Simulation summary

PBEsol run on Ti2Mo2N3 (space group C2/m) finished: enthalpy of formation = -1.16 eV atom⁻¹
r²SCAN run on Ti6GeSi2 (space group P-62m) finished: enthalpy of formation = -0.70 eV atom⁻¹
AM05 run on Zr₅MoN₆ (space group No. 187) finished: enthalpy of formation = -1.49 eV atom⁻¹
HSE06 run on Zn₂HfO₄ (space group No. 74) finished: enthalpy of formation = -2.35 eV atom⁻¹
r²SCAN+D3(BJ) run on ordered SnS₁.₂₅Se₀.₇₅ (space group No. 6) finished: enthalpy of formation = -0.53 eV atom⁻¹
HSE06 run on ZrAsP (space group No. 129) (remark: doubtful: it includes the strain energy of another functional's geometry) finished: enthalpy of formation = -1.02 eV atom⁻¹
PBEsol run on cubic antiperovskite Mg₃NAs finished: enthalpy of formation = -0.81 eV atom⁻¹
PET-MAD-S 1.6 (machine-learned potential) run on Ba2Al4Si3Ge (space group P-4m2) finished: enthalpy of formation = -0.31 eV atom⁻¹